First-principles data

* tetragonal CuAl2PN4 [I-42m], (101) surface: DFT (r2SCAN) surface formation energy 2.3 J m⁻²
* monoclinic ZrSnW2N6 (zirconium tin tungsten nitride) [C2/c]: r2SCAN+rVV10 enthalpy of formation -0.6 eV/atom
* rhombohedral BeB2O4 [R-3]: a learned potential, on a structure that the potential relaxed and DFT didn't V_MLIP (MLIP-relaxed geometry, not DFT-relaxed) 7.02 A^3/atom, ΔEf with both energy and relaxation from an ML potential instead of DFT -2.868 eV/atom, MLIP energy above competing phases (MLIP-relaxed structure, no DFT relaxation) -43 meV atom⁻¹
* La2Zn3P4 [P-3m1]: r2SCAN+rVV10 enthalpy of formation -0.9 eV/atom
* Ca2Fe2TaN5 [P1]: DFT (r2SCAN) enthalpy of formation -0.9 eV/atom
* cubic Mo3Bi intermetallic [Pm-3n]: r2SCAN+rVV10 crystallographic density Dx 12.03 g cm⁻³, energy relative to competing phases 491 meV atom⁻¹, cohesive energy of the solid 4.65 eV/atom, density of states at the Fermi level 0.65 per eV per atom
* tetragonal Sr3Ti2VN6 (strontium titanium vanadium nitride) [P4/nmm]: DFT (r2SCAN) incompressibility 131 GPa
* trigonal CaMnIrO6 (calcium manganese iridium oxide) [P-31c]: DFT (r2SCAN) cell volume per atom 12 A^3/atom
* Cd2AuSbS4 [P-3m1]: hybrid DFT (HSE06) computed smallest direct gap 1.70 eV
* Sc2MnAlBi [P4/nmm]: r2SCAN+rVV10 enthalpy of formation -0.5 eV/atom
* LiYVO4 [Pnma]: r2SCAN+U enthalpy of formation -3.0 eV/atom
* tetragonal Cu2IrMoRe2S8 [I-42m], (001) surface: DFT (r2SCAN) (remark: may be polar) surface formation energy 0.9 J m⁻²
* orthorhombic MnCo2B2 (manganese cobalt boride) [Cmmm]: DFT (r2SCAN) cell volume per atom 9 A^3/atom
* hexagonal Ho2OsAl3 intermetallic [P6_3/mmc]: DFT (r2SCAN) incompressibility 117 GPa
* tetragonal TaMoCrC (tantalum molybdenum chromium carbide) [P4/nmm]: DFT (r2SCAN) magnetic moment 0.0 Bohr magnetons per atom
* ZnBe2S3 [Cc]: r2SCAN+rVV10 crystallographic density Dx 3.13 g cm⁻³, energy relative to competing phases 14 meV atom⁻¹, cohesive energy of the solid 4.25 eV/atom